First-principles data

trigonal TiP2O6F2 in P-3m1, #164 (-1.5% (0001) biaxial strain) was studied in HSE06+D3 (remark: doubtful: two programs disagree under rVV10), where its c-axis lattice parameter equals 6.149 Å.

stannite-type SnCdCu2S4 (+2.4% axial strain in the [100] direction) was studied in DFT (r2SCAN), where its c-axis lattice parameter equals 10.79 Å, its mass density equals 4.744 g/cm^3, its mean NN distance equals 2.360 Å, its smallest first-neighbour distance of cadmium equals 2.550 Å, its longest center-to-vertex distance in the Cd coordination polyhedron equals 2.550 Å and its mean transverse strain ε_trans equals -0.961 %. As measured, unstrained SnCdCu2S4 (I-42m) has a = 5.586, c = 10.83 Å (298 K). As measured, unstrained SnCdCu2S4 (tetragonal, I-42m) has a density of 4.75 g/cm³.

tetragonal PdLaGe2Si in I4mm, #107 (+1% (100) biaxial strain) was studied in DFT (r2SCAN), where its c-axis lattice parameter equals 9.849 Å, its mass density equals 7.052 g/cm^3, its mean NN distance equals 2.609 Å, its smallest first-neighbour distance of germanium equals 2.508 Å, its longest center-to-vertex distance in the Ge coordination polyhedron equals 2.635 Å and its strain perpendicular to the (100) plane equals -1.230 %.

LiO in P42/mnm (-1.6% uniaxial strain along [100]) was studied in hybrid DFT (HSE06), where its c-axis lattice parameter equals 3.404 Å, its mass density equals 1.972 g/cm^3, its mean NN distance equals 1.694 Å, its smallest first-neighbour distance of lithium equals 1.907 Å, its longest center-to-vertex distance in the Li coordination polyhedron equals 1.920 Å and its mean transverse strain ε_trans equals 0.679 %. Experimentally, unstrained LiO (hexagonal, P63/mmc) has a density of 2.31 g/cm³ (298 K).